Computed values

Crystal	Space group	System	Method	Remark	Result
m-phase (P21/c) Hf0.5Zr0.5O2(001) capacitor with Ir(110) top and bottom electrodes shorted together	-	8 cation planes thick, ordered alloy, clamped to the polar phase's lattice, twofold axis a along the polar phase's long axis, fcc Ir strained to fit the film, abrupt single-domain model, at the wider of its two interfaces	r²SCAN+rVV10	not checked against measurements	distance from the film's outermost cations to the electrode's first plane 2.65 Å; buckling of the electrode's first plane 0.27 Å; Bader charge of the nearer half of the electrode -0.32 e/nm²; mean Bader charge of the film's outermost O -1.17 e; greatest height of the film's O beyond its outermost cations 1.08 Å
F-passivated Si(111)	-	reaction H(g) + F* → HF(g) (abstraction by a radical) at a surface Si atom, 1.15 nm² cell	r²SCAN+rVV10	not checked against measurements	adsorption energy before reaction (negative if bound) -0.05 eV; reaction energy (from the separated reactants to the adsorbed products, before desorption) -0.53 eV; desorption energy of the gaseous product 0.29 eV
amorphous HfO2 with 6.7 OH groups/nm²	-	O atom (in C4H10AlO; bonded to C and Al, and to Hf of the surface) of the adsorbed product of the step O-H* + AlMe2(OiPr) → O-AlMe(OiPr)* + CH4, coverage 0.84 per nm²	HSE06 ΔSCF on r²SCAN+rVV10 geometries	not checked against measurements; one small patch, and a learned potential made the glass; the product may have lower forms	core-level O 1s binding-energy shift (relative to O bonded to C and Al in gaseous AlMe2(OiPr)) -0.46 eV
C2H4 adsorbed on W(110)-(2×1)-O with 0.5 ML O in threefold hollows	-	coverage 0.88 per nm², intact	RPBE	not checked against measurements	adsorption energy (negative if bound) -0.38 eV
gaseous Cr(CO)4(CNMe)	-	name: tetracarbonyl(methyl isocyanide)chromium	ωB97M-V//ωB97X-D3(BJ)	a ground state's spin is unsure	change in the cation's energy on relaxing from the neutral's geometry -0.45 eV
molybdenum disilicide	P6222, hexagonal	C40 structure, in tension along [2-1-10], other stresses relaxed	RPBE	the same calculation in r2SCAN missed its lab check; treated as a metal, though r2SCAN gives it a small gap	ideal tensile strength (first peak of the true stress) 27.8 GPa
ZrSSe (S-Zr-Se from the top) on ZrS2 in the AbC CbA stacking	-	sites lettered from the bottom, anions in capitals, strained to a common lattice	HSE06-D3(BJ) on r²SCAN+rVV10 geometries	not checked against measurements; sensitive to the layer spacing, which this method didn't relax	energy relative to AbC AcB stacking 105.91 meV per unit cell
bond-breaking step HCOOH* → CHOH* + oxygen adatom on ruthenium (0001) with a preadsorbed CH2CHCHCH2 density of 2.0 nm⁻²	-	1.02 nm² cell	rev-vdW-DF2	-	O-C distance in the transition state (breaking bond) 1.85 Å; magnitude of the transition state's imaginary frequency (rigid slab) 267 cm-1; net Bader charge on the adsorbate in the transition state -0.74 e; zero-point correction to the forward barrier -0.02 eV
the gas-phase ligand exchange Ti(CH3)2CpCl + Al(CH3)3 → Ti(CH3)3Cp + Al(CH3)2Cl	-	-	ωB97X-D3(BJ)	-	Ti-Cl distance (reacting bond in the first reactant) 2.23 Å; Ti-Cl Mayer bond order (reacting bond in the first reactant) 1.08; Hirshfeld charge on the Ti in the first reactant 0.40 e; Al-C distance (reacting bond in the second reactant) 1.96 Å; Al-C Mayer bond order (reacting bond in the second reactant) 1.05; Hirshfeld charge on the Al in the second reactant 0.59 e
isolated gold atom adsorbed on pristine monoclinic ZrO2(-111)	-	-	rev-vdW-DF2	the same calculation in r2SCAN+rVV10 missed its lab check on metal adatoms	adsorption energy from the free atom (negative if bound) -1.097 eV
amorphous InGaZnO4 of low density (5.24 g/cm³)	-	O atom (bonded to 1 In, 1 Ga and 1 Zn; 2.60 Å from the defect) at an O vacancy with one H 2.4 Å away (charge -1; as H on metal; the missing O was bonded to 1 Ga and 2 Zn; the metals nearest to the vacant site are Zn at 1.5 Å, Ga at 1.6 Å, Zn at 1.6 Å, Zn at 3.5 Å and Ga at 3.6 Å)	LAK on r²SCAN geometries	such values missed their lab check; a learned potential made the glass; metals trap two of the electrons, and in HSE06 such forms are almost never as stable as charge +1	quadrupole coupling C_Q of ¹⁷O 4.53 MHz
surface-bound CH3C(CH)CH3 on silicon-terminated Mo5Si3(110)	-	-	rev-vdW-DF2	-	net Bader charge on the adsorbate -1.53 e; work function change on adsorption (one adsorbate per 1.01 nm²) -0.36 eV; highest harmonic wavenumber of the adsorbate 2993 cm-1
CH3Br adsorbed on Sc/Si-terminated ScSi(010) (axes c < a < b)	-	-	detailed balance with unit sticking on RPBE//rev-vdW-DF2	the same calculation in rev-vdW-DF2 missed its lab check on binding energies	log10 of the desorption rate constant in s⁻¹ (200 °C) 13.5; log10 of the desorption rate constant in s⁻¹ (300 °C) 13.7; log10 of the desorption rate constant in s⁻¹ (400 °C) 13.8
In substituting for Hf near the a-HfO2/a-In3GaZn2O8 interface	-	1.2 Å into the amorphous HfO2 from interface 1, at a site bonded to 6 O	HSE	one site in one model	net spin moment (charge state -1) 0.00 μB; length of the In atom's shortest bond, to O (charge state -1) 2.065 Å; intrinsic atomic orbital (IAO) charge of the In atom (charge state -1) 1.20 e
a-In-Zn-O (cation ratio In:Zn = 2:1)	-	In atom (bonded to 5 O; to 6 O without the defect; 3.23 Å from the defect) at interstitial H (charge -1; as H on metal; nearest metals In at 1.8 Å, In at 1.9 Å, Zn at 2.9 Å, In at 3.0 Å and In at 3.2 Å)	LAK on r²SCAN geometries	such values missed their lab check, which had only other elements; a learned potential made the glass; usually not the lowest form at this charge	quadrupole coupling C_Q of ¹¹⁵In -260 MHz
pristine TiN (100) facet	-	C atom (in C2H6N; bonded to 3 H and N; one of 2 alike) of the adsorbed product of the step Sn(NMe2)4 → Sn(NMe2)3* + NMe2*, coverage 0.86 per nm²	r²SCAN ΔSCF on r²SCAN+rVV10 geometries	not checked against measurements; the product may have lower forms	initial-state part of the C 1s shift (relative to C bonded to 3 H and N in gaseous Sn(NMe2)4, after adding the adsorbate-free surface's work function) -0.17 eV
amorphous TiO2	-	reaction Ti-O + H2S → Ti-SH + H-O of one molecule with one Ti-O bond, at one 1.96 Å bond picked as typical, with the attacked Ti bonded to 6 O, and the leaving O to 3 Ti at angles of 99° and 102° to the bond	r²SCAN+rVV10	a learned potential made the glass; other bonds change too	zero-point correction to the energy of the molecule beside the bond before it reacts (relative to the free gas and the empty glass) 0.17 eV
molybdenum phosphide	P-6m2, hexagonal	vacancy-mediated migration of Ni, on P's site, paired with a vacancy of P	r²SCAN	this method missed its lab check; an upper bound	activation energy of diffusion at a fixed vacancy concentration 1.86 eV
InF3 surface with (01-12) orientation	-	ligand transfer F* + BBr3 → Br* + BFBr2, which hands Br to a top In atom (originally bonded to 6 F), 1.17 nm² cell	RPBE//r²SCAN+rVV10	not checked against measurements; includes a rearrangement after desorption	desorption energy of the gaseous product -0.53 eV
wurtzite aluminum nitride	-	N–N complex (N_i–N_i), charge +1, spin 1/2, about C1 symmetry, nucleus: N with 2 N at 1.34 to 1.39 Å and 1 Al at 1.78 Å, part of the defect, 1.34 Å from the atom with the most spin	HSE	-	isotropic ¹⁴N hyperfine coupling a 20.5 MHz; axial ¹⁴N hyperfine coupling b (A∥ = a + 2b) 19.8 MHz; quadrupole coupling eQVzz/h of ¹⁴N 4.68 MHz; field-gradient asymmetry η 0.46; net spin on the atom (in its Voronoi cell) 0.321 electrons; net s spin on the atom (in its PAW sphere) 0.011 electrons
originally bare wurtzite ZnO(10-10) on which O has been replaced by 2 F at 4.5 per nm²	-	recoil ejection of ZnF from the surface, kick along the outward normal to the group ZnF as a whole with ligands that it shared with its neighbours, which has 1 Zn-O, 4 Zn-F and 1 F-Zn bonds to the surface and whose Zn lies 0.88 Å below the highest atom, 1.34 nm² cell at 0 K, one trajectory after a recoil of 7.219 eV	r²SCAN molecular dynamics	may be off, as the trajectory didn't conserve energy well	angle of its flight from the normal (as the ZnF2 comes clear) 36 degrees; kinetic energy of its lateral motion (as the ZnF2 comes clear) 0.31 eV; kinetic energy of its rotation and vibration (as the ZnF2 comes clear) 1.16 eV; kinetic energy of the slab (as the ZnF2 comes clear) 0.61 eV; largest displacement in the slab (as the ZnF2 comes clear) 1.33 Å
2H-molybdenum(IV) sulfide	P63/mmc, hexagonal	N incorporated on the S sublattice (N_S), 2H polytype, at the measured lattice, charge -1, C3v symmetry, local vibrational mode: the highest of 3	RPBE	-	harmonic wavenumber 564 cm-1
reaction of water with Ge(OH)F2-OSiH3 (SiGe oxide cluster model) that breaks the Ge–O bond in aqueous solution	-	3 further explicit waters, in pure water, associative path	ωB97M-V/SMD//B3LYP-D4	this method missed its lab check	electronic energy of the fourth transition state relative to the separated reactants (H transfer) -43.4 kJ/mol; electronic energy of the fourth intermediate relative to the separated reactants (adduct) -54.1 kJ/mol; electronic energy of the fifth transition state relative to the separated reactants (Ge-O breaks) -43.8 kJ/mol; electronic energy of the product complex relative to the separated reactants -60.3 kJ/mol
Ru(EtCp)2 adsorbed on bare cubic TaN(100), distorted	-	coverage 0.65 per nm², intact	vdW-DF2	partly dissociated, with a bond stretched by over 18%; the thin slab distorts; the surface is metastable, as it has a lower form; a bond of the surface opens	shortest bond from adsorbate Ru to surface Ta 2.31 Å